DFT-PBE run on ferroelectric LiTaO3 (11-20), 10.3 Å thick finished: electron affinity (EA) = 3.23 eV
DFT-r2SCAN run on KHg2, slab cut parallel to the (110) plane, thickness ~11 Å, Zn replacing the outermost Hg atoms finished: work function Φ = 2.76 eV
WC run on hcp Cu (10-10), 8.7 Å thick finished: density of states within about 0.2 eV of the Fermi energy = 0.372 states/eV per atom
DFT-PBE run on Nb4AlTe8 in F-43m, (001) surface, 11.2 Å film finished: E_surf = 0.26 J m-2
SCAN run on NbAs in I41md (remark: doubtful: it includes the strain energy of another functional's geometry) finished: formation energy from the elements = -0.76 eV per atom
DFT-r2SCAN run on Hf3TiN4 in Pm-3m (remark: doubtful: it includes the strain energy of another functional's geometry) finished: formation energy referenced to the Fm-3m phases of HfN and TiN = 6.189 meV/atom
PET-OMat-S (machine-learned potential) run on WTe2 in Pmn21, neutral Te vacancy defect (VTe) (site 1 of 4), 24-atom supercell, Te-rich conditions (remark: doubtful: it includes the strain energy of another functional's geometry) finished: E_form = 1.56 eV
PBE+D3 run on Cd2HgS3 in P3m1, neutral S vacancy defect (VS) (site 2 of 6), supercell size: 36 atoms, reference: pure elements (remark: doubtful: it includes the strain energy of another functional's geometry) finished: E_form = 1.50 eV
DFT-PBE run on LaY3P4 (100) in I4/mmm, 5.8 Å thick finished: calculated band gap = 0.00 eV
MACE-MPA-0 (machine-learned potential) run on SnSi5Ge6 in Pm, neutral Ge interstitial, 24-atom cell, from the pure elements finished: E_form = 2.53 eV
DFT-PBEsol run on Ba2Sr2MoRuO8 in Amm2 finished: volume per atom = 14.6 Å³ per atom
SCAN run on InAl3O6 in R3, neutral Al vacancy defect (VAl) (site 2 of 3), 40-atom simulation cell finished: total spin moment per cell = 3 Bohr magnetons, largest local magnetic moment (spin contribution) = 0.551 Bohr magnetons
DFT-PBE run on In2Ga3AlAs6 in C2 finished: lattice parameter a = 5.904 angstrom, unit-cell parameter b = 17.61 angstrom, cell length c = 5.889 angstrom, density = 4.965 g/cm^3, average nearest-neighbor distance = 2.522 angstrom, cell angle beta (conventional cell) = 90.01 deg
DFT-r2SCAN run on TaAl12 (001) in Im-3, 3.8 Å thick finished: density of states within about 0.2 eV of the Fermi energy = 0.656 states/eV per atom
rev-vdW-DF2 run on α-MoO3 in Pnma, sheet, 2 layers finished: cleavage energy E_cl = 0.28 J m-2
DFT-PBEsol run on YInSc3AlN6 in Cm finished: volume per atom = 11.6 Å³ per atom
DFT-PBEsol run on fcc Ir, neutral native Ir interstitial (Ir_i), 27-atom simulation cell finished: density of states within about 0.4 eV of the Fermi energy = 0.911 states/eV per atom
DFT (LDA) run on NaNCO in R3m, (11-20) surface, 6.9 Å film finished: E_surf = 0.30 J m-2
DFT-PBE run on ZrV3 in Fm-3m finished: density of states within about 0.4 eV of the Fermi energy = 1.804 states/eV per atom, maximum zone-centre phonon frequency ω_max of the modelled cell = 226.4 cm-1, direction-averaged ω_p = 6.106 eV, (ρλ)_avg over directions = 4.989 10⁻¹⁶ Ω m², ΔH_mix from the Im-3m end members V and Zr = 172.6 meV/atom
DFT-PBEsol run on V2MnGaO6 in R3 finished: density = 5.390 g/cm^3, average nearest-neighbor distance = 1.934 angstrom, lattice parameter a = 5.048 angstrom, cell length c = 13.51 angstrom, mean nearest-neighbour (NN) distance of manganese for a coordination number of 6 = 2.087 angstrom, mean nearest-neighbour (NN) distance of gallium for a coordination number of 6 = 2.015 angstrom
DFT-PBEsol run on Ta2NbN3 in P-6 finished: density of states within about 0.4 eV of the Fermi energy = 0.127 states/eV per atom
rev-vdW-DF2 run on SnPt3S2Se6 in P2/m (remark: doubtful: it includes the strain energy of another functional's geometry) finished: formation energy from the elements = -0.38 eV per atom
DFT-PBEsol run on Y2Sc4InGaN8 in Fmm2 finished: CBM effective mass = 0.26 m_0
r2SCAN+rVV10 run on TiVSi4 in P2/c, (001) surface, 6.1 Å film (remark: doubtful) finished: work function Φ = 4.38 eV